First-principles data

formula & system & functional & mean static relative permittivity at constant strain & static relative permittivity ε_r along the long axis a at constant strain & static dielectric tensor component ε_22 at constant strain & static dielectric tensor component ε_33 at fixed strain, with 3 along the polar axis c \\
\hline
Pca2₁ Hf0.75Zr0.25O2 with 6.25% Ba on cation sites, compensated by vacancies on 3.12% of O sites & relaxed lattice parameters and positions (zero stress), one Hf23Zr7Ba2O62 SQS, no configurational averaging & r2SCAN meta-GGA & 23.2 & 21.3 & 23.4 & 25.0 \\